Computed values

H4LiV (P4/mmm); r2SCAN; ρ: 2.49 g cm⁻³; formation energy ΔE_cp relative to the most competing phases: -4 meV per atom; cohesive energy (E_coh): 2.90 eV per atom; total DOS at the Fermi energy: 0.05 per eV per atom